the gas-phase dissociative ionization e⁻ + CoMe(CO)4 → CoMe(CO)3⁺ + CO + 2 e⁻ was studied in ωB97M-V//ωB97X-D3(BJ) (remark: not checked against measurements; far from the other functionals; the double hybrid and the other functionals disagree), where its 0 K thermochemical threshold energy equals 8.11 eV. An ordered substitutional alloy with Mg occupying 1/16 of the Si sites in silicon (Fd-3m) (Si15Mg (F-43m), uncharged cell, pure shear stress on (111) along [11-2], other stresses zero) was studied in r²SCAN (remark: on a k-mesh that may miss the band edges), where its calculated band gap at 17.5% shear strain (highest occupied to lowest unoccupied level, zero if the dopant adds carriers) equals 0.00 eV, its calculated band gap at 21% shear strain (highest occupied to lowest unoccupied level, zero if the dopant adds carriers) equals 0.00 eV, its calculated band gap at 24.5% shear strain (highest occupied to lowest unoccupied level, zero if the dopant adds carriers) equals 0.00 eV, its calculated band gap at 28% shear strain (highest occupied to lowest unoccupied level, zero if the dopant adds carriers) equals 0.00 eV, its calculated band gap at 31.5% shear strain (highest occupied to lowest unoccupied level, zero if the dopant adds carriers) equals 0.00 eV and its calculated band gap at 35% shear strain (highest occupied to lowest unoccupied level, zero if the dopant adds carriers) equals 0.00 eV. Within rev-vdW-DF2, the elementary step CHC* → CH* + C* on TaSi2(10-12) with Si termination is found to have a breaking C–C bond length in the transition state of 1.98 Å, an imaginary frequency of the transition state (magnitude, rigid slab) of 360 cm-1, a q_ads(TS), net Bader charge of -2.76 e and a zero-point energy correction to the forward activation energy of -0.09 eV. Within LDA, wurtzite GaN co-doped with Ca (4.17% of cation sites) and Nb (2.08% of cation sites) (fully relaxed, single Ga45Ca2NbN48 SQS) (remark: not checked against measurements) is found to have a k_t² of 2.2 %. the surface reaction NH2_ads + O_ads → NH_ads + OH_ads on Si-terminated tetragonal WSi2(112) was studied in r²SCAN+rVV10//rev-vdW-DF2 (remark: not checked against measurements; the surface itself rearranges), where its reaction energy with each species adsorbed separately equals 0.14 eV. The point defect Mg_Ti in anatase (titanium dioxide) (charge -1, spin 1/2, about C2v symmetry, nucleus: O with 2 Ti at 2.07 Å and 1 Mg at 2.18 Å, with the most spin) was studied in PBEsol on HSE06 geometries (remark: this charge is never the stable one), where its ¹⁷O isotropic hyperfine coupling constant equals -26.5 MHz, its ¹⁷O anisotropic hfi parameter (A∥ − a)/2 equals -103 MHz, its ¹⁷O NQCC equals -11.0 MHz and its ∫(ρ↑ − ρ↓) dV over the atom's Voronoi cell equals 0.709 electrons. Within LDA, zinc blende Al0.67Sc0.33N with Lu on 12.5% of the cation sites (stress-free, one quasi-random Al26Sc16Lu6N48 cell) (remark: not checked against measurements) is found to have an a-axis lattice constant of 4.579 Å. Within CCSD(T)//ωB97X-D3(BJ), the process e⁻ + Rh(C2H4) → Rh⁻ + C2H4 (DEA, gas phase) (remark: not checked against measurements; an atom's spin-orbit lowering may be too small) is found to have a 0 K thermochemical threshold energy of 0.65 eV. a single gas-phase pair of neutral S and V atoms (in the lowest electronic state located) was studied in scalar-relativistic r²SCAN, where its energy of the second-lowest electron configuration found relative to the lowest at r = 1.5 Å equals 0.16 eV, its energy of the second-lowest electron configuration found relative to the lowest at r = 1.6 Å equals 0.61 eV and its energy of the second-lowest electron configuration found relative to the lowest at r = 1.8 Å equals 0.58 eV. gaseous TiCpH (name: (cyclopentadienyl)hydridotitanium) was studied in ωB97M-V//ωB97X-D3(BJ) (remark: not checked against measurements; a ground state's spin is unsure; more diffuse functions might bind the anion more), where its electron affinity E(optimized neutral) − E(optimized anion) equals 0.18 eV and its VDE of the anion equals 0.18 eV. Within HSE06, a Si dangling bond (backed by three N) near the interface of SiO2 on Si3N4 (model 2) (in the amorphous Si3N4, 2.4 Å away from interface 2) (remark: one site in one model; this method missed its lab check) is found to have a spacing of the (q/q−1) and (q+1/q) charge transition levels, U_eff = ε(q/q−1) − ε(q+1/q), at q = 0 of 1.44 eV. Within DD-RSH-CAM, the point defect Ni_In in In3AlAs4 (P-43m) (chemically ordered alloy) (remark: a further charge may be stable; this method missed its lab check) is found to have a maximum stable charge state, q_max of 0.00 e and a lowest charge state that is stable of -1 e.